DFT (r2SCAN) predicts that the (10-10) surface of AgMnSe2 (P-3m1) (6.5 Å film) has a D(E) averaged from about 0.2 eV below to about 0.2 eV above E<sub>F</sub> of 0.351 states/eV per atom, a spin polarization near E<sub>F</sub> of 99.49 % and a maximum atom-resolved spin moment of 4.130 μ_B.
hybrid DFT (HSE06) predicts that rhombohedral Y<sub>2</sub>Pt<sub>6</sub>P (0001) (R-3m, rhombohedral) (t<sub>film</sub> = 17.0 Å) has a D(E) averaged from about 0.2 eV below to about 0.2 eV above E<sub>F</sub> of 0.257 states/eV per atom.
hybrid DFT (HSE06) gives hexagonal Hf<sub>3</sub>Zr<sub>3</sub>AuSb<sub>2</sub> (P-62m, hexagonal) a D(E) averaged from about 0.2 eV below to about 0.2 eV above E<sub>F</sub> of 0.450 states/eV per atom.
HISS gives a (0001) film of Mg<sub>2</sub>CuAl (thickness ≈ 13 Å, indices referred to the ordered cell) a D(E) averaged from about 0.2 eV below to about 0.2 eV above E<sub>F</sub> of 0.288 states/eV per atom.
hybrid DFT (HSE06) predicts that tetragonal La<sub>5</sub>SiTe<sub>4</sub> (1 1 0) (I4/m, tetragonal) (t<sub>film</sub> = 14.2 Å) has a D(E) averaged from about 0.2 eV below to about 0.2 eV above E<sub>F</sub> of 0.466 states/eV per atom.
HSE03 gives tetragonal La<sub>5</sub>SnTe<sub>4</sub> (1 0 0) (I4/m, tetragonal) (t<sub>film</sub> = 10.2 Å) (remark: doubtful) a D(E) averaged from about 0.2 eV below to about 0.2 eV above E<sub>F</sub> of 0.427 states/eV per atom.
hybrid DFT (HSE06) predicts that the (110) surface of PtAuAg2 (Pmm2) (4.6 Å film) has a D(E) averaged from about 0.2 eV below to about 0.2 eV above E<sub>F</sub> of 0.267 states/eV per atom.
DFT (PBEsol) gives orthorhombic NiCuAl (0 0 1) (Cmcm, orthorhombic) (t<sub>film</sub> = 3.8 Å) (remark: doubtful) a D(E) averaged from about 0.2 eV below to about 0.2 eV above E<sub>F</sub> of 0.558 states/eV per atom.